Computed values

crystal	symmetry	system	expt.	method	remark	result
GeBi2Te4	-	sheet, +1.5% biaxial strain in its plane	-	DFT (LDA)	doubtful	ionisation energy 5.6 eV
RbNiFeAs2	I-4m2	-	-	PET-OMat-S (machine-learned potential)	-	cell volume per atom 21 A^3/atom
ordered TaAs₀.₅P₀.₅	Imm2	+2.25% uniaxial strain along [100]	-	PET-MAD-S 1.6 (machine-learned potential)	-	cell volume per atom 17 A^3/atom
CsLiPb2Cl6	P4/mmm	-	-	PET-OMat-S (machine-learned potential)	-	E_f -1.5 eV atom⁻¹
Pb2F2ClBr	P4mm	-	-	PET-MAD-S 1.6 (machine-learned potential)	-	lowest optical-branch frequency at the BZ center (negative for an imaginary mode) 35.59 cm⁻¹
wurtzite AlSb	-	-	AlSb (cubic, F-43m): density 4.26 g/cm³ (298 K)	DFT (PBE)	-	density 4.104 g/cm³; mean nearest-neighbor separation 2.691 angstrom; lattice parameter a 4.387 angstrom; c 7.221 angstrom; average Sb-site bond length (4 nearest neighbors) 2.694 angstrom
ordered Ta₀.₅Nb₀.₅N	P-6	-1.5% biaxial strain in the (0001) plane	-	DFT (PBEsol)	-	lattice parameter a 5.106 angstrom; c 5.831 angstrom; density 11.42 g/cm³; mean nearest-neighbor separation 2.056 angstrom; shortest bond length from N to its first coordination sphere 2.013 angstrom; distance from nitrogen to the furthest atom in its first coordination sphere 2.146 angstrom
KScF4	I-4m2	-	-	HSE03	-	computed energy band gap 8.0 eV
fluoroperovskite CaF₃Tl	-	on the lattice of CsCaF3	-	DFT (LDA)	-	lowest optical-branch frequency at the BZ center (negative for an imaginary mode) -69.58 cm⁻¹
Ga4InN5	R-3m	+1% biaxial strain in the (0001) plane	-	GFN1-xTB (tight binding)	-	cell volume per atom 12 A^3/atom
Te2MoO9	P4/mmm	-	-	PET-MAD-S 1.6 (machine-learned potential)	-	C44 74.19 GPa
IrP₄	Immm	-	-	DFT (LDA)	doubtful: it includes the strain energy of another functional's geometry	E_f 0.0 eV atom⁻¹